Formula	Case	Method	Remark	A$_{iso}$(¹⁷⁷Hf) [MHz]	Axial part (A∥ − A$_{iso}$)/2 of the ¹⁷⁷Hf hyperfine tensor [MHz]
m-HfO$_2$	H$_{i}$-S$_{O}$ pair, charge 0, spin 1/2, on the O site with 3 Hf at a mean 2.08 Å, about C1 symmetry, nucleus: Hf with 6 O at 2.05 to 2.26 Å, 1 H at 2.36 Å and 1 S at 2.57 Å, 2.36 Å from the atom with the most spin	HSE06	this charge is never the stable one; the isotropic part lacks core polarization	-8.63	-0.66